{"formula": "Ti6CN", "sg": "P-31c", "xc": "a calculation of the electrons' pair interaction (RPA screening on LDA's bands)", "screened Coulomb repulsion μ": 0.39}